Computed values

* TiSi2 [Fddd], free-standing 0.87 nm thick (111) film, with a the shortest axis and c the longest, 14 atomic layers, both faces Si-terminated and cut 0.28 Å above the next Si layer, with 4.4 Cl atoms/nm² adsorbed in an ordered layer on the top face, 300 K, current along [1-10], by projection on atomic spheres: r2SCAN fraction of the ballistic conductance carried by the adsorbed Cl atoms 1.0 %, relative contribution of atomic layer 1 from the top (silicon) to the ballistic conductance 3.0 %, relative contribution of atomic layer 2 from the top (silicon) to the ballistic conductance 4.1 %, relative contribution of atomic layer 3 from the top (silicon) to the ballistic conductance 5.7 %, relative contribution of atomic layer 4 from the top (titanium) to the ballistic conductance 17.5 %, relative contribution of atomic layer 5 from the top (titanium) to the ballistic conductance 18.6 %
* ditungsten nitride (W₂N) [I4₁/amd], freestanding 0.48-nm-diameter nanowire oriented along the [110] direction, longitudinal transport at 300 K, one 9-atom W₆N₃ unit per period, from projections onto atom-centered spheres: r2SCAN (remark: partly reconstructed from the ideal cut; magnetic here, unlike the bulk, perhaps spuriously; functionals differ widely on its moments; another spin state competes) fraction of the ballistic conductance carried by undercoordinated atoms 83.0 %
* Re [P63/mmc], free-standing 1 nm diameter [0001] nanowire, 24 atoms per repeat, 300 K, current along the wire, by projection on atomic spheres: r2SCAN fraction of the ballistic conductance carried by undercoordinated atoms 81.0 %
* tantalum mononitride (TaN) [P6̄m2], freestanding 1.3-nm-thick (0001)-oriented thin film, 9 atomic layers thick, Ta-terminated top and bottom, top side covered with 6.7 ordered O adatoms per nm², current in the [112̄0] direction at 300 K, site-projected within atomic spheres: r2SCAN (remark: a slightly lower magnetic state may exist) fraction of the ballistic conductance carried by the adsorbed O atoms 2.7 %, relative contribution of atomic layer 1 from the top (tantalum) to the ballistic conductance 33.2 %, relative contribution of atomic layer 2 from the top (nitrogen) to the ballistic conductance 1.1 %, relative contribution of atomic layer 3 from the top (tantalum) to the ballistic conductance 3.5 %, relative contribution of atomic layer 4 from the top (nitrogen) to the ballistic conductance 0.5 %, relative contribution of atomic layer 5 from the top (tantalum) to the ballistic conductance 2.8 %